Formula, Functional, Remark, Result
reaction cyclo[C(C(C)2)CHCHC(CH2)CHCH]* → cyclo[C(CC)CHCHC(CH2)CHCH]* + C* on Ru(0001), harmonic transition-state theory on optB88-vdW//rev-vdW-DF2, the same calculation in rev-vdW-DF2 missed its lab check on barriers, "decadic logarithm of the forward rate coefficient in s⁻¹ at 200 °C 3.0; decadic logarithm of the forward rate coefficient in s⁻¹ at 300 °C 4.8; decadic logarithm of the forward rate coefficient in s⁻¹ at 400 °C 6.1; 300 °C reverse rate constant per site at unit coverages, log10(k/s⁻¹) 3.7"
the reaction MoOCl4* → MoCl4* + O* on Mo(110), harmonic transition-state theory on r2SCAN+rVV10//rev-vdW-DF2, the same calculation in rev-vdW-DF2 missed its lab check on barriers; the saddle has no imaginary mode on a rigid slab; it probably has a faster way to split; further bonds break past the saddle, "decadic logarithm of the forward rate coefficient in s⁻¹ at 200 °C 10.4; decadic logarithm of the forward rate coefficient in s⁻¹ at 300 °C 10.8; decadic logarithm of the forward rate coefficient in s⁻¹ at 400 °C 11.0; 300 °C reverse rate constant per site at unit coverages, log10(k/s⁻¹) 0.7; log10 of the reaction probability per incident gas molecule at 300 °C 0.0"